[r²SCAN + Boltzmann transport] hcp Zn in P63/mmc: phonon-limited resistivity at 373 K (along a) = 8.40 μΩ cm, phonon-limited resistivity at 373 K (along c) = 10.7 μΩ cm, phonon-limited resistivity at 373 K (averaged over directions) = 9.05 μΩ cm
[DFT-r2SCAN] beta-Ga2O3 in C2/m, N on O's site next to interstitial H, charge 0, on the O site with 3 Ga at 1.84 to 1.94 Å, atom: Ga with 3 O at 1.83 to 1.89 Å and 1 N at 1.88 Å, 1.9 Å from the defect: Bader charge of Ga (ground state) = 1.84 e, change in the Bader charge of Ga (from the perfect crystal) = -0.07 e
[detailed balance with unit sticking on RPBE//rev-vdW-DF2] AlH2Cl adsorbed on Al/Ir-terminated IrAl(110) (remark: the same calculation in rev-vdW-DF2 missed its lab check on binding energies; a bond is so stretched that an adsorbate may be little more than its pieces): log10 of the desorption rate constant in s⁻¹ (200 °C) = -15.6, log10 of the desorption rate constant in s⁻¹ (300 °C) = -10.0, log10 of the desorption rate constant in s⁻¹ (400 °C) = -6.1
[rev-vdW-DF2//r²SCAN+rVV10] SiCl4 adsorbed on InP(100)-(2×2), ending in P dimers with one H each, coverage 0.72 per nm², intact (remark: not checked against measurements; at best metastable, as a reacted form is lower in r2SCAN+rVV10): adsorption energy (negative if bound) = -0.42 eV
[DFT-r2SCAN] InAs (F-43m) with Mg on 1.56% of the In sites (2.8×10²⁰ cm⁻³), periodic array of neutral dopants, at the undoped r2SCAN+rVV10 lattice (remark: the same calculation in HSE06 missed its lab check): change from spin-orbit coupling in the optical effective mass (undoped host with as many holes in rigid bands) = 21 %
[LDA on r²SCAN+rVV10 geometries] (21-30) 180° domain wall in wurtzite Al0.917Sc0.083N, IDB* inversion domain boundary, kinks every 2½ unit cells, wall step by motion of these kinks, one realization of random disorder on 216 sites (remark: not checked against measurements): wall energy = 259 mJ/m²
[HISS] regular Ga–O bond near the interface between amorphous InGaZnO4 and amorphous Al2O3 on top of it, 2.3 Å into the amorphous InGaZnO4 from interface 1, total charge 0, reaction: among the atoms of Ga-O + HF, a step that breaks Ga-O and O-H and forms O-H (remark: one path at one site in one model; not checked against measurements): energy of the initial state relative to the neutral site alone and HF in the gas = -0.03 eV, energy of the final state relative to the neutral site alone and HF in the gas = -0.38 eV
[LAK on r²SCAN geometries] amorphous GaZnO_x (Ga/Zn = 5/1), Zn atom (neighbours O at 1.88, 1.89 and 2.03 Å; nearest metal Ga at 3.02 Å; 3.93 Å from the defect) at an O vacancy (charge +1; the missing O was bonded to 3 Ga; nearest metals Ga at 1.6 Å, Ga at 1.7 Å, Ga at 2.6 Å, Ga at 3.3 Å and Ga at 3.4 Å) (remark: not checked against measurements; a learned potential made the glass; the structure isn't a minimum in HSE06; the isotropic part lacks core polarization; this form is never the stable one in HSE06): isotropic ⁶⁷Zn hyperfine coupling = -5.3 MHz, principal ⁶⁷Zn hyperfine value (smallest in size) = -4.6 MHz, principal ⁶⁷Zn hyperfine value (middle in size) = -5.0 MHz, principal ⁶⁷Zn hyperfine value (largest in size) = -6.3 MHz
[r²SCAN+rVV10] amorphous SiO2 with 1.4 free OH per nm², etch step (*O)3SiF + HF(g) → (*O)2SiF2 + *OH (HF breaking the Si-O back bond), at the Si that starts bonded to F at 1.58, O at 1.63, O at 1.63 and O at 1.65 Å, whose 1.65 Å bond breaks, 1.45 nm² cell (remark: one patch of a glass that a learned potential made; one site of one small amorphous model; the surface is metastable, as it has a lower form): calculated gap of the thin slab with its surface states (before the step) = 5.83 eV
[r²SCAN+rVV10//rev-vdW-DF2] reaction I2* → 2 I* on N-terminated ε-TaN(10-11) (remark: the same calculation in rev-vdW-DF2 missed its lab check; no saddle, as the path falls straight to the products; a reactant or product has no intact minimum): energy of the proposed path's top relative to the gas-phase reactant = -2.86 eV
[DFT (LDA)] wz-ZnO:Li,Al with 16.7% Li and 16.7% Al as percentages of all cation sites, zero pressure, one Zn32Li8Al8O48 SQS, single-domain state (remark: the same calculation in r2SCAN+rVV10 missed its lab check): piezoelectric constant d33 = 13.3 pm/V, piezoelectric constant d31 = -6.2 pm/V, piezoelectric constant d15 = -12.6 pm/V, piezoelectric constant d33,f of a clamped film (along c) = 7.15 pm/V
[scalar-relativistic Hartree-Fock] isolated neutral Ba–Hf atom pair, lowest-lying state found, central collision (b = 0), energy in the centre-of-mass frame (remark: not checked against measurements; lacks spin-orbit coupling, which matters here): distance of closest approach (at 3 eV) = 2.293 Å, distance of closest approach (at 10 eV) = 1.935 Å, distance of closest approach (at 30 eV) = 1.623 Å, distance of closest approach (at 100 eV) = 1.294 Å, distance of closest approach (at 300 eV) = 1.015 Å